When SnS2 (I-42d) is calculated with r²SCAN+rVV10, averaged at 300 K, the average hole effective mass is 1.32 mₑ.

When sodium tantalum oxide (NaTaO2) (P63/mmc, hexagonal) is calculated with r²SCAN, averaged at 300 K, the average hole effective mass is 0.71 mₑ.

We ran r²SCAN, averaged at 300 K on rubidium lithium oxide (RbLiO) (P4/nmm, tetragonal) and found that its average hole effective mass is 3.33 mₑ.

When barium oxide (BaO) (P63/mmc, hexagonal) is calculated with r²SCAN, averaged at 300 K, the average hole effective mass is 1.46 mₑ.